DFT results

Within MACE-MPA-0 (machine-learned potential), Ni3Cu3Sn2 (Pm) is found to have a frequency of the lowest Γ-point optical mode (negative values denote imaginary frequencies) of 93.15 cm^-1. ordered SnS1.5Se0.5 (Cm) (+1.5% biaxial strain in the (100) plane, other dimensions held) was studied in PBEsol+D3(BJ), where its calculated band gap equals 0.79 eV. ordered Hf0.75Zr0.25O2 (P-4m2) (at 12 GPa) was studied in PBE, where its hole effective mass (harmonic mean over directions) equals 1.132 mₑ. cubic GaSb (-2% biaxial strain in the (001) plane) was studied in SevenNet-l3i5 (machine-learned potential), where its cell volume per atom equals 28.6 Å³/atom.